{"formula": "amorphous SiO2 terminated with free OH groups at 1.4 per nm²", "case": "etch step (*O)3SiF + H2O(g) → (*O)2SiF(OH) + *OH (H2O breaking the Si-O back bond), 1.45 nm² slab cell, reaction at the Si with starting bonds of 1.58 Å to F and 1.63, 1.63 and 1.65 Å to O, of which the 1.65 Å one is cleaved", "xc": "transition-state theory on rev-vdW-DF2//r2SCAN+rVV10", "remark": "r2SCAN+rVV10 missed its lab check on barriers; a higher saddle may lie on the way; one patch of a glass that a learned potential made; one site of one small amorphous model; the barrier may be largely the molecule's release from another site; the surface is metastable, as it has a lower form", "log₁₀ of the barrier-crossing rate (s⁻¹ per free site) from the gas phase at 250 °C and 1 Torr": -3.6, "log₁₀ of the barrier-crossing rate (s⁻¹ per free site) from the gas phase at 600 °C and 1 Torr": -1.4, "log10 k (k in s⁻¹, reaction from the adsorbed state, 25 °C)": -8.2, "log10 k (k in s⁻¹, reaction from the adsorbed state, 250 °C)": 0.8, "log10 k (k in s⁻¹, reaction from the adsorbed state, 600 °C)": 5.5}